Task: estimate the r2SCAN ΔSCF on r2SCAN+rVV10 geometries result for a surface Al atom (bonded to 5 O, and to O of the adsorbate; 1.9 Å below the adsorbate-free surface's top heavy atom) beside intact adsorbed tBuCOOH on amorphous Al2O3 with 7.2 OH per nm² (coverage 0.90 per nm²) (remark: one small patch, and a learned potential made the glass; the surface is metastable, as it has a lower form).
Answer: ΔE_B(Al 2p3/2) relative to the substrate line 0.81 eV, initial-state Al 2p3/2 chemical shift referenced to the substrate signal 0.70 eV and final-state component of the Al 2p3/2 CLS (referenced to the substrate line) 0.11 eV

Task: estimate the HSE06-D3//r2SCAN+rVV10 result for BuSH adsorbed on bare Si(100), with buckled dimers (p(2×2)) (coverage 0.85 per nm², intact) (remark: the same calculation in r2SCAN+rVV10 missed its lab check).
Answer: binding energy to the surface (negative if bound) -1.70 eV